pyrochlore cadmium pyroantimonate | HSE06 | theoretical band gap 2.25 eV
YCu4P2 in P42/mnm | r2SCAN | theoretical band gap 0.00 eV
orthorhombic calcium indium sulfide in Fddd | HSE06 | theoretical band gap 3.14 eV; vs experimental value: CaIn2S4 (Fd-3m): optical gap = 2.03 eV (powder, direct, hydrothermal microspheres, UV-Vis DRS Tauc plot)
cubic BeRb2SiO4 in F-43m | GW (G0W0@r²SCAN) | theoretical band gap 7.91 eV
LaReO4(CO3) in P21 | HSE06 | theoretical band gap 4.81 eV
monoclinic GaRbPo2 in C2/c | HSE06 | theoretical band gap 1.18 eV
Co8Mn7CrS16 in P-4 | HSE06 | theoretical band gap 1.43 eV
monoclinic silver tantalum vanadium oxide AgTa3V2O13 in Cm | HSE06 | theoretical band gap 3.62 eV
triclinic SnIn10MgTe12Se6 in P1 | HSE06 | theoretical band gap 1.30 eV
tetragonal molybdenum iron silicide Mo17FeSi36 in P4/mmm | HSE06 | theoretical band gap 0.00 eV
rhombohedral iron scandium oxide FeSc15O24 in R-3 | HSE06 | theoretical band gap 4.04 eV
orthorhombic iron rhodium silicide Fe2RhSi6 in Cmmm, treated as non-magnetic | r2SCAN | theoretical band gap 0.00 eV